Within r²SCAN+rVV10, for the best-conducting or the mean polarisation, rhombohedral intermetallic Sc$_{3}$Rh$_{4}$ (R$\bar{3}$) (remark: above a zero of ε1 at 2.28 eV that is too damped to count) is found to have a lowest plasmon energy (best-conducting or mean polarization) of 10.62 eV.
Li2SrGeTe4 (I-42m) was studied in r²SCAN (remark: without LO-TO splitting), where its highest optical phonon frequency at Γ equals 312 cm^-1.